Calculated properties

At the r²SCAN+rVV10 level, an inhibitor layer of chlorotrimethylsilane (bound by SiMe3Cl → SiC3H8Cl* + ½ H2) on bare Ru(0001) (1.57 nm² cell, 0.6 molecules per nm²) shows a surface work function of 4.34 eV.
According to rev-vdW-DF2, an adlayer of atomic I on Si-terminated MnP-type RhSi(011) (axes b < a < c) (1.58 nm² cell) (remark: lies above a mixture of thinner and denser layers in rev-vdW-DF2) has a work function at a coverage of 8.2 per nm² of 5.02 eV, an adsorbate Bader charge, averaged over the adlayer, at 8.2 adsorbates/nm² of -0.22 e, a work function at a coverage of 8.8 per nm² of 5.01 eV and an adsorbate Bader charge, averaged over the adlayer, at 8.8 adsorbates/nm² of -0.19 e.